Simulation summary

[r2SCAN] Rb2NaPu3O12 (space group R-3m): m_e* = 2.10 mₑ
[r2SCAN] Pb3Zr2TiO9 (space group P3m1): m_e* = 2.10 mₑ